With r²SCAN, we obtain for the (100) surface plane of V5Si (space group Cmmm) (4.1 Å thin film) an E_surf of 2.53 J m⁻².
Calculations on the (110) surface plane of Ti3Cu2Ga (space group P4/mmm) (7.9 Å thin film) with HSE (remark: doubtful: it includes the strain energy of another functional's geometry) yield an E_surf of 1.84 J m⁻².
With HSE, we obtain for the (100) surface plane of AuAg8 (space group I4/mmm) (8.6 Å thin film) (remark: doubtful: it includes the strain energy of another functional's geometry) an E_surf of 0.92 J m⁻².
With GGA-PBEsol, we obtain for the (100) surface plane of CdSbSe2I (space group C2/m) (13.5 Å thin film) an E_surf of 0.27 J m⁻².
With GAM, we obtain for the (100) surface plane of NiIn3 (space group P4_2/mnm) (6.8 Å thin film) (remark: doubtful: it includes the strain energy of another functional's geometry) an E_surf of 0.61 J m⁻².
With r²SCAN+rVV10, we obtain for the (001) surface plane of Ag4Cu (space group C2/c) (9.2 Å thin film) (remark: doubtful: it includes the strain energy of another functional's geometry) an E_surf of 1.22 J m⁻².
With HSE, we obtain for the (010) surface of Ti2V3Si4 (space group P21/c) (9.6 Å film) (remark: doubtful: it includes the strain energy of another functional's geometry) an E_surf of 2.72 J m⁻².
Calculations on the (100) surface plane of Cu2Sb-type MnAlGe (7.7 Å thin film) with PET-OMat-S (machine-learned potential) yield an E_surf of 1.33 J m⁻².
Calculations on the (100) surface of SrNbO3 (space group I4/mcm) (8.5 Å film) with r²SCAN yield an E_surf of 1.45 J m⁻².
Calculations on the (110) surface of Sc4AsSe4 (space group I4/m) (12.0 Å film) with vdW-DF-cx yield an E_surf of 1.12 J m⁻².
With GGA-PBEsol, we obtain for the (001) surface of Ca2BN2Cl (space group Pnma) (9.0 Å film) an E_surf of 1.70 J m⁻².
With rev-vdW-DF2, we obtain for the (110) surface plane of Hf2PdCu (space group P4/mmm) (9.2 Å thin film) (remark: doubtful: it includes the strain energy of another functional's geometry) an E_surf of 1.91 J m⁻².
Calculations on the (100) surface plane of MgVGe (space group P4/nmm) (7.6 Å thin film) with AM05 (remark: doubtful: it includes the strain energy of another functional's geometry) yield an E_surf of 1.69 J m⁻².
Calculations on the (100) surface plane of SrAuCuSi2 (space group I-4m2) (4.2 Å thin film) with WC (remark: doubtful: it includes the strain energy of another functional's geometry) yield an E_surf of 1.24 J m⁻².
Calculations on the (11-20) surface plane of YScAu2Ge2 (space group P3m1) (8.7 Å thin film) with r²SCAN yield an E_surf of 1.34 J m⁻².
With HSE, we obtain for the (100) surface plane of LaPdNiSb2 (space group P4/nmm) (4.6 Å thin film) (remark: doubtful: it includes the strain energy of another functional's geometry) an E_surf of 0.81 J m⁻².
Calculations on the (10-10) surface of Hf2CrB6 (space group P6/mmm) (4.6 Å film) with r²SCAN (remark: doubtful: it includes the strain energy of another functional's geometry) yield an E_surf of 3.17 J m⁻².
Calculations on the (100) surface plane of YFeSi (space group P4/nmm) (8.0 Å thin film) with BEEF-vdW (remark: doubtful: it includes the strain energy of another functional's geometry) yield an E_surf of 1.80 J m⁻².
With HSE, we obtain for the (100) surface of Al6AsSb5 (space group C2) (6.4 Å film) an E_surf of 0.67 J m⁻².
Calculations on the (11-20) surface plane of MgPb3S2Se2 (space group R3m) (10.3 Å thin film) with GGA-PBEsol yield an E_surf of 0.48 J m⁻².
With r²SCAN, we obtain for the (10-11) surface plane of trigonal BaSi2 (space group P-3m1) (11.6 Å thin film) an E_surf of 0.51 J m⁻².
With GGA-PBEsol, we obtain for the (001) surface plane of CmAs (space group Fm-3m) (5.8 Å thin film) an E_surf of 0.78 J m⁻².
With optB86b-vdW, we obtain for the (110) surface plane of AgCuSn (space group F-43m) (8.6 Å thin film) (remark: doubtful: it includes the strain energy of another functional's geometry) an E_surf of 0.96 J m⁻².
Calculations on the (100) surface of YZnRhGe2 (space group I-4m2) (4.0 Å film) with r²SCAN yield an E_surf of 1.32 J m⁻².
Calculations on the (110) surface of Sr2MgBi2 (space group Cmc21) (9.4 Å film) with optPBE-vdW (remark: doubtful: it includes the strain energy of another functional's geometry) yield an E_surf of 0.77 J m⁻².
Calculations on the (100) surface of HfO2 (space group C2/m) (5.2 Å film) with PET-OMAD-S (machine-learned potential) yield an E_surf of 1.08 J m⁻².
With optB88-vdW, we obtain for the (110) surface plane of Hf3MoRu2 (space group P4/mmm) (9.1 Å thin film) (remark: doubtful: it includes the strain energy of another functional's geometry) an E_surf of 2.52 J m⁻².
With GGA-PBEsol, we obtain for the (010) surface plane of FePt3Cu2 (space group Cmmm) (5.8 Å thin film) an E_surf of 2.31 J m⁻².
With GGA-PBEsol, we obtain for the (010) surface plane of Ba3Al2Ge4 (space group C2/m) (6.5 Å thin film) an E_surf of 0.79 J m⁻².
Calculations on the (100) surface plane of ZrWSi (space group Pnma) (10.4 Å thin film) with HSE (remark: doubtful: it includes the strain energy of another functional's geometry) yield an E_surf of 3.38 J m⁻².
Calculations on the (001) surface plane of LaBi2Sb2 (space group Cmcm) (9.5 Å thin film) with HSE (remark: doubtful: it includes the strain energy of another functional's geometry) yield an E_surf of 0.28 J m⁻².
With EAM (force field), we obtain for the (100) surface plane of ZrPd2Au (space group I4/mmm) (6.0 Å thin film) an E_surf of 1.45 J m⁻².